Relaxed structures from a DFT study of Ca on Al's site in Ga3AlAs4 (P-43m)

They can include metastable forms and reference structures, such as a clean host or a free molecule. Learned potentials proposed many of the starting structures, and made any amorphous part.

A periodic cell (Al5As24CaGa18, charge +1), relaxed in DD-RSH-CAM:
48
Lattice="-5.6712 -5.6712 5.6712 -5.6712 5.6712 5.6712 -5.6712 0 -11.3425" pbc="T T T"
As -9.956 -1.442 -7.053
As -7.109 1.352 -7.095
Ga -8.405 -2.796 -5.721
Al -5.656 -0.012 -5.709
Ga -8.521 2.807 -5.704
As -9.932 1.405 -4.265
As -4.285 1.416 -4.296
As -7.043 -1.387 -4.243
As -12.764 4.216 -4.245
As -9.569 -3.953 -3.89
Ga -2.921 -0.111 -2.923
Ga -8.52 -0.003 -2.853
Ga -14.164 -0.086 -2.83
Ga -11.37 2.806 -2.849
Ga -5.681 2.817 -2.841
Ga -11.399 -2.793 -2.738
As -4.259 -1.461 -1.395
As -9.924 -1.375 -1.373
As -12.746 1.354 -1.419
As -7.095 1.401 -1.433
As -9.941 4.203 -1.41
Ga -8.51 -2.836 -0.002
Al -5.666 0.005 -0.049
Ga -8.509 2.798 -0.001
Al -11.35 0.007 0.051
As -12.756 -1.458 1.398
As -7.095 -1.379 1.374
As -9.921 1.402 1.436
As -4.265 1.353 1.416
As -7.078 4.203 1.411
Ga -5.613 -2.793 2.738
Ga -2.846 -0.09 2.822
Ga -11.337 2.817 2.841
Ga -5.646 2.804 2.844
Ga -14.098 -0.109 2.923
Ga -8.498 -0.003 2.853
As -7.452 -3.948 3.884
As -9.981 -1.38 4.243
As -4.238 4.208 4.234
As -12.733 1.417 4.296
As -7.084 1.406 4.263
Ca -5.665 -5.205 5.657
Ga -8.616 -2.79 5.712
Al -11.365 -0.009 5.711
Al -5.673 0.006 5.67
Ga -8.489 2.809 5.706
As -7.057 -1.448 7.049
As -9.907 1.353 7.092
